r2SCAN meta-GGA gives a Bᵢ center in diamond cubic Si (Fd-3m) (defect charge of -1) (remark: such values missed their lab check; one k-point can split like atoms by about 0.3 eV; the frozen core may make Si's shifts 10 to 20% too large) a Si 2p initial-state CLS (binding-energy scale, perfect-crystal reference) of one atom at a distance of 1.0 Å from the defect centre of -0.31 eV, an initial-state ΔEB(Si 2p), defective minus perfect crystal, for a single atom 2.1 Å from the defect centre (lower signed value of 2 site types there) of -0.17 eV, an initial-state Si 2p core-level binding energy shift relative to the pristine crystal for an atom 2.1 Å from the defect center (higher value of 2 inequivalent site types at that distance) of -0.04 eV, an initial-state ΔEB(Si 2p), defective minus perfect crystal, for a single atom 2.8 Å from the defect centre (lower signed value of 2 site types there) of -0.62 eV, an initial-state Si 2p core-level binding energy shift relative to the pristine crystal for an atom 2.8 Å from the defect center (higher value of 2 inequivalent site types at that distance) of -0.43 eV and an initial-state ΔEB(Si 2p), defective minus perfect crystal, for a single atom 3.2 Å from the defect centre (lower signed value of 2 site types there) of -0.11 eV.
rev-vdW-DF2 gives the surface reaction CH₃CC* → CH₂CC* + H* on the Ni-terminated δ-Ni₂Si(100) surface (axes b < a < c) (remark: not checked against measurements) a surface reaction energy ΔE, each adsorbate in its own cell of 0.46 eV.
rev-vdW-DF2 gives the reaction COH* → CO* + H* on Si-terminated PtSi(011) (axes b < a < c) (remark: this method missed its lab check; the surface itself rearranges) a forward barrier Ea,fwd, referenced to the adsorbed reactant of 0.54 eV.
RPBE on rescaled r2SCAN geometries (VASP) predicts that Cu on Ru's site at the intrinsic stacking fault on (111) in Ru (Fm-3m) (remark: not checked against measurements) has a ΔE_seg (site adjacent to the fault plane, nearest position, negative = segregation favored) of 0.303 eV and a minimum segregation energy among sites near the fault, negative if attractive of -0.063 eV.
HSE06-D3(BJ)//r2SCAN+rVV10 gives the etch step (*NH)(*O)SiF2 + HF(g) → (*O)SiF3···*NH2 (HF adding across the Si-N back bond; once the site has reacted with 1 HF) on non-crystalline Si₂N₂O with functional groups at areal densities of 1.7 nm⁻² (NH₂), 3.4 nm⁻² (OH) and 3.4 nm⁻² (NH) (Si center with initial d(Si–F) = 1.58, 1.60 Å, d(Si–O) = 1.62 Å and d(Si–N) = 1.68 Å, cell area 1.18 nm²) (remark: its edge-sharing tetrahedra may be unusually reactive; one patch of a glass that a learned potential made; one site of one small amorphous model; the surface is metastable, as it has a lower form) a calculated bandgap of the thin slab with surface states in the adsorbed-product configuration of 5.26 eV.
harmonic transition-state theory on RPBE//rev-vdW-DF2 predicts that *TiCl₂ + *H → *TiCl + *HCl on the mixed N/Ti-terminated TiN(100) surface (remark: the saddle is only one stage's, and another may be higher; freeing the products takes more than this barrier; DFT didn't follow the whole path; a reactant or product has no intact minimum) has a log10 of the site-normalized forward rate constant in s⁻¹ at unit coverages, 200 °C of -12.2, a log10 of the site-normalized forward rate constant in s⁻¹ at unit coverages, 300 °C of -7.5 and a log10 of the site-normalized forward rate constant in s⁻¹ at unit coverages, 400 °C of -4.2.
PBE0-D3(BJ)//ωB97X-D3(BJ) predicts that the gas-phase silylation Hf(N(CH3)2)4 + SiH4 → Hf(N(CH3)2)3(SiH3) + HN(CH3)2 (remark: not checked against measurements) has an enthalpy barrier at 298 K with respect to the free reactants on the singlet potential energy surface of 87.4 kJ/mol.
r2SCAN + transition-state theory with r2SCAN vibrations predicts that CuAl₂ (I4/mcm) (0.2 atomic percent excess aluminum) (remark: this method missed its lab check on diffusion in compounds; a lower path may exist) has an activation energy for net-transport (non-tracer) diffusion of Al in the basal plane at 300 °C of 2.01 eV, a log10 of the mass-transport (not tracer) diffusion coefficient of Al in cm²/s at 100 °C in the basal plane of -27.7, a log10 of the mass-transport (not tracer) diffusion coefficient of Al in cm²/s at 300 °C in the basal plane of -18.2, a log10 of the mass-transport (not tracer) diffusion coefficient of Al in cm²/s at 400 °C in the basal plane of -15.6, a D0 of Al for net transport (not tracer), ⟂ c of 0.3 cm²/s and an activation volume of the non-tracer, net-transport diffusivity of Al within the ab plane of 1.05 atomic volumes.
ωB97M-V//r2SCAN+rVV10 predicts that HfF4 adsorbed on β-Si3N4(0001) with 6.0 F and 6.0 NH per nm² (coverage 0.67 per nm², intact) (remark: not checked against measurements) has an adsorption energy (negative if bound) of -0.74 eV.
r2SCAN+rVV10 predicts that single Cs atom on unsupported 1H-phase WS₂ monolayer with one W atom removed (remark: not checked against measurements) has a permeation barrier across the sheet, referenced to the landing site of 6.23 eV.
DFT (PBEsol) predicts that pseudomorphic Ir/ML-WS₂, where ML denotes a single layer of WS₂ (remark: the same calculation in r2SCAN+rVV10 missed its lab check on wetting) has a layer 1 addition energy per atom, relative to the equilibrium bulk metal (negative: wets) of 3.06 eV, a per-atom energy of added monolayer 2 with the unstrained bulk metal as zero of 0.73 eV, a per-atom energy of added monolayer 3 with the unstrained bulk metal as zero of 0.73 eV, a Δγ for the first monolayer, bulk-metal reference of 5.72 J m-2 and a monolayer binding energy per adatom, relative to atoms in vacuum, for the first ML (> 0 if bound) of 5.32 eV.
ωB97M-V//ωB97X-D3(BJ) gives gaseous CFBrI2 (name: bromofluorodiiodomethane) an IE_v of 9.50 eV.